According to PET-MAD-S 1.6+D3(BJ) (machine-learned potential), a sheet of Sn$_{2}$GeSi$_{3}$P$_{6}$ has an enthalpy of mixing from the two-dimensional end members GeSiP$_{2}$ and SnSiP$_{2}$ of the same structure type of 3.811 meV/atom.